Calculated properties

Cs2NiCl5 (space group I4mm) | HISS | theoretical band gap 2.12 eV
rhombohedral indium gallium zinc oxide InGaZnO4 (space group #160), point defect Ca_In, 1 of 4 replaced | HSE | theoretical widest gap near the Fermi level 2.911 eV | theoretical gap between filled and empty levels 0.000 eV | net spin moment of the cell 1 μB | largest spin moment on one atom 0.089 μB [experimental value: undoped InGaZnO4 (R-3m): band gap 3.5 eV (single crystal)]
orthorhombic aluminum vanadium oxide Al2VO5 (space group #63) | r²SCAN-L | density of states within about 0.4 eV of the Fermi level 0.219 states/eV per atom | spin polarisation near the Fermi level 99.03 % | largest spin moment on one atom 0.975 μB
SrPo (space group Fm-3m), (001) surface, 13.5 Å film | r²SCAN+SOC | ionization potential 3.90 eV
orthorhombic magnesium zinc oxide Mg7ZnO8 (space group #47), point defect V_Mg× (site 3 of 4), 32 atoms/cell | r²SCAN | net spin moment of the cell 2 μB | largest spin moment on one atom 0.285 μB
monoclinic zirconium tin selenide ZrSn3Se8 (space group #10) | optPBE-vdW (remark: doubtful) | density of states within about 0.4 eV of the Fermi level 0.245 states/eV per atom
monoclinic Au2AlGaGe2Se8 (space group #5) | PET-MAD-S 1.6 (machine-learned potential) | transverse speed of sound in a polycrystal 1.835 km/s | elastic Debye temperature 208.5 K
tetragonal La2Ni4GeSi3 (space group #115), point defect Ge_Si× (4-fold site), 30 atoms/cell | MVS | density of states within about 0.4 eV of the Fermi level 0.619 states/eV per atom